First-principles data

Compound, Space group, System, Theory, Remark, Result
cyclo[CH2CHCHCHCHCH]* → C6H6* + H* on Ir(211), -, -, rev-vdW-DF2, this method missed its lab check, activation barrier relative to the adsorbed reactant 0.67 eV
F on O's site in amorphous In-Ga-Zn oxide (In:Ga:Zn = 2:1:3), -, "at an O site originally bonded to Ga at 1.84 Å, Zn at 2.00 Å, Ga at 2.15 Å, In at 2.18 Å", HISS, a learned potential made the glass; not checked against measurements; one site in one model, "energy of the oxygen vacancy filling reaction with half a molecule of F2 (defect charge 0 unfilled and +1 filled, Fermi level at the conduction band minimum, negative if favoured) -4.47 eV; energy of the oxygen vacancy filling reaction with half a molecule of F2 (defect charge +2 unfilled and +1 filled, Fermi level at the conduction band minimum, negative if favoured) -4.80 eV"
a-In–Ga–Zn–O with cation ratio In:Ga:Zn = 10:1:1, -, "O atom (bonded to 4 In; to 3 In without the defect; 3.62 Å from the defect) at interstitial H (charge -1; as a hydroxyl; nearest metals In at 2.6 Å, Ga at 2.6 Å, Ga at 2.8 Å, In at 2.8 Å and In at 3.1 Å)", HSE06 on r²SCAN geometries, "such values missed their lab check; a learned potential made the glass; it may ionize in a larger cell; metals trap two of the electrons, and in HSE06 such forms are almost never as stable as charge +1; includes a lasting rearrangement of the glass", ¹⁷O quadrupolar coupling constant C_Q -3.59 MHz
Si–O bond cleavage in Si(OSiH3)(OH)2-OSiH3 (a cluster model of SiO2) by HF in aqueous solution, -, "6 extra explicit H2O, [etchant] = 1 M, associative pathway", r²SCAN-D4/SMD//B3LYP-D4, this method missed its lab check; the change with temperature is unreliable, log10 of the Eyring rate constant per bond (s⁻¹) at 80 °C and 1 M etchant 3.3
amorphous AlF3, -, "ligand transfer F* + Al(CH3)3 → CH3* + AlF(CH3)2, which hands CH3 to a top Al atom (originally bonded to 5 F), 1.39 nm² cell", RPBE//r²SCAN+rVV10, r2SCAN+rVV10 missed its lab check on barriers; a higher saddle may lie on the way; one site of one small amorphous model, "forward activation barrier starting from the adsorbed reactant 0.20 eV; energy of the transition state relative to the isolated reactants 0.02 eV; energy barrier of the back reaction from the adsorbed products 0.73 eV; overall activation energy with desorption included, taken as the largest climb from any state to a later one 0.46 eV"
reaction Si2H6* → SiH3SiH2* + H* on Si-terminated ZrSi2(021) (axes c < a < b), -, -, harmonic transition-state theory on optB88-vdW//rev-vdW-DF2, the same calculation in rev-vdW-DF2 missed its lab check on barriers, "log10 of the reverse rate coefficient in s⁻¹ per surface site at 300 °C, for unit coverages of the reacting species 1.0; log10 γ at 300 °C, γ = reaction probability per gas-surface collision -0.6"
O_ad on free-standing ML 2H-WS2, -, -, HSE06, -, stable charge state at midgap Fermi level 0.00 e; sole stable charge state 0.00 e
bare Mo(110), -, "surface Mo atom (bonded to 10 Mo, and to Ga of the adsorbate; level with the adsorbate-free surface's top heavy atom; one of 2 alike) beside the adsorbed product of the step GaMe3 → GaMe2* + Me*, coverage 0.89 per nm²", r²SCAN+rVV10, the product may have lower forms, min. Mo-Mo bond distance 2.65 Å; max. Mo-Mo bond distance 3.23 Å; molybdenum–gallium bond distance to the adsorbate 2.63 Å
PF3 adsorbed on the Al/Ni-terminated NiAl(110) surface, -, -, RPBE//rev-vdW-DF2, the same calculation in rev-vdW-DF2 missed its lab check, "E_ads (negative if bound) -0.50 eV; formation energy relative to HF(g), PH3(g) and H2(g) -1.51 eV"
the gas-phase ion-pair formation e⁻ + CaH → Ca⁺ + H⁻ + e⁻, -, -, ωB97M-V//ωB97X-D3(BJ), not checked against measurements, thermodynamic energy threshold E_thr at 0 K 7.05 eV
anatase-structured TiO2–SiO2 ordered as a (001) superlattice, -, "layers alternately 2 and 2 cation planes thick, unstressed cell, SG P21/m", PBEsol, not checked against measurements, "lowest optical phonon frequency at q = 0 (24-atom cell, no non-analytic correction) 127 cm⁻¹; Gamma-point frequency of the top optical branch (24-atom cell, nonanalytic term omitted) 880 cm⁻¹"
3C-SiC (F-43m) with Sn on 3.7% of the Si sites (1.8×10²¹ cm⁻³), -, "periodic array of neutral dopants, at the undoped r2SCAN lattice, no spin-orbit coupling", LAK on r²SCAN geometries, not checked against measurements, doping shift ΔE_v of the lowest-energy component of the split VB edge -0.512 eV; lowest-sublevel spectral weight of the split valence band edge E_v 11 %; doping shift ΔE_v of the second-lowest-energy component of the split VB edge 0.074 eV; weight of the second-lowest split VBM level in the spectral function 86 %
F dopant at the O site of amorphous In-Zn-O with cation ratio In:Zn = 1:3, -, O site originally coordinated by two Zn at 1.99 and 2.02 Å and two In at 2.13 and 2.30 Å, HSE06, a learned potential made the glass; not checked against measurements; one site in one model, (1+/1-) thermodynamic transition level below the conduction band edge -0.74 eV
an O vacancy with added H near the interface of SiO2 on the polar faces of GaN, -, "0.7 Å into the amorphous SiO2 from interface 1, the Ga face, (0001), of GaN against SiO2", HISS, one site in one model; the passivant doesn't stay bonded at the defect; not checked against measurements, "hydrogen binding energy referenced to the free atom (Fermi energy at the GaN valence-band maximum, positive if favourable) 4.20 eV"
Al3Sc, Pm-3m, "O(i) diffusion, P_H2O = P_H2 = 1 bar, hypothetical dilute solution with compound formation suppressed", r²SCAN + harmonic transition-state theory, "not checked against measurements; beyond the dilute limit, so only a formal value", "log10 P (permeability in atoms/m/s, T = 100 °C) 23.3; log10 P (permeability in atoms/m/s, T = 400 °C) 22.1; log10 P (permeability in atoms/m/s, T = 800 °C) 21.7"
wurtzite AlN with 16.7% Lu on the cation sublattice, -, "(0001)-oriented film at 0% biaxial strain, single Al40Lu8N48 special quasirandom structure", r²SCAN+rVV10, -, average Born effective charge of Al perpendicular to the c axis 2.58 e; mean Born dynamical charge of Al along [0001] or [001] (c axis) 2.71 e; average Born effective charge of Lu perpendicular to the c axis 2.84 e; mean Born dynamical charge of Lu along [0001] or [001] (c axis) 3.16 e; average Born effective charge of N perpendicular to the c axis -2.63 e; mean Born dynamical charge of N along [0001] or [001] (c axis) -2.79 e
Ru(0001) (clean surface), -, "reaction C4H9S* + H2 → BuSH + H* at a full inhibitor layer of butanethiol (bound by BuSH → C4H9S* + ½ H2; 5.7 per nm²), 10 Pa gas pressure, 1.57 nm² cell", transition-state theory on rev-vdW-DF2//r²SCAN+rVV10, r2SCAN+rVV10 missed its lab check on layers' densities and losses; a higher saddle may lie on the way; a lower path may exist; the loss may only thin the layer; the saddle may be that of another motion, "log10(r_net / s⁻¹) per site at 150 °C, competing reactions neglected -8.8; log10(r_net / s⁻¹) per site at 250 °C, competing reactions neglected -5.5; log10(r_net / s⁻¹) per site at 350 °C, competing reactions neglected -3.4; log10(r_net / s⁻¹) per site at 450 °C, competing reactions neglected -2.2"
4H-SiC, P63mc, "interstitial Ti, net spin 1 μB at charge +3 and 2 μB at charge +2", HSE06, such values missed their lab check, "Franck–Condon energy E_FC in final charge state +3, from the ground-state geometry of initial charge state +2 0.38 eV; Huang–Rhys factor S for relaxation in charge state +3 from the geometry of charge state +2 7.1; effective phonon energy ħΩ in charge state +3, along the +3/+2 configuration coordinate 46 meV; Franck–Condon energy E_FC in final charge state +2, from the ground-state geometry of initial charge state +3 0.45 eV; Huang–Rhys factor S for relaxation in charge state +2 from the geometry of charge state +3 7.7; effective phonon energy ħΩ in charge state +2, along the +3/+2 configuration coordinate 51 meV"
F atom loss from gaseous PFCl2 to form PCl2, -, -, CCSD(T)//ωB97X-D3(BJ), not checked against measurements, BDE at 0 K 5.00 eV
"Rh(111) surface reaction cyclo[CH(O)CH2CH2CHCHCH]* → 1,3-cyclohexadiene* + O*", -, "chd: 1,3-cyclohexadiene", r²SCAN+rVV10//rev-vdW-DF2, the same calculation in rev-vdW-DF2 missed its lab check; the slab's lower magnetic state isn't used, activation barrier relative to the adsorbed reactant 0.79 eV
bare Si(001)-2×1 surface, -, "reaction P(SiH3)3(g) → P(SiH3)2* + SiH3* (dissociative adsorption; the two halves go to the two atoms of one dimer) at whichever two nearby dimer atoms give the lowest path (bare Si and bare Si), slab model with a 2.36 nm² lateral cell", transition-state theory on HSE06-D3(BJ)//r²SCAN+rVV10, r2SCAN+rVV10 missed its lab check on barriers; a lower path may exist, "lg(k/s⁻¹), adsorbed state → TS, at 400 °C 9.4; lg(k/s⁻¹), adsorbed state → TS, at 600 °C 10.3; lg(k/s⁻¹), adsorbed state → TS, at 800 °C 10.8; lg(k/s⁻¹), adsorbed state → TS, at 1000 °C 11.1"
amorphous In-Zn oxide (In:Zn = 2:1), -, "H atom (of a hydroxyl; nearest O at 0.979 and 2.04 Å; its O has In at 2.19 Å (which has 5 O), In at 2.25 Å (6 O), In at 2.42 Å (6 O)) at an O vacancy holding two H (charge +2; as one H on metal and a hydroxyl; the missing O was bonded to 4 In; nearest metals In at 2.1 Å, In at 2.2 Å, In at 2.7 Å, In at 3.1 Å and In at 3.5 Å)", r2SCAN, "such values missed their lab check, which had only other elements; a learned potential made the glass", ²H quadrupole coupling C_Q (eQV_zz/h) 0.255 MHz; quadrupolar asymmetry parameter η_Q 0.08
non-crystalline InGaZnO4 formed by cooling at 3 kelvin per picosecond, -, "O atom (bonded to 3 In and 1 Zn at 1.99 to 2.36 Å), defect-free, melt-quenched sample 3", r²SCAN with semicore states, such values missed their lab check; a learned potential made the glass, ¹⁷O quadrupolar coupling constant C_Q 3.18 MHz
"hydroxylated monoclinic HfO2(001), with 7.6 bridging OH per nm²", -, "reaction O-H* + (O)2Hf(NEtMe)2* → (O)3Hf(NEtMe)* + HNEtMe (later ligand exchange; following O-H* + Hf(NEtMe)4 → O-Hf(NEtMe)3* + HNEtMe and then O-H* + O-Hf(NEtMe)3* → (O)2Hf(NEtMe)2* + HNEtMe; the grafted Hf is bonded to three O of the surface), 1.06 nm² cell", r²SCAN+rVV10, -, "d(H–N) at the TS (bond formed) 1.51 Å; d(Hf–O) at the TS (bond formed) 2.12 Å; transition-state interatomic distance of the O–H bond broken in the reaction 1.10 Å; R(Hf-N) in the transition-state geometry, shorter of the two bonds broken 2.21 Å; TS bond length of the longer of the two Hf–N bonds that are cleaved 4.45 Å; lower bound on ν‡ (imaginary mode, absolute value) 572 cm⁻¹"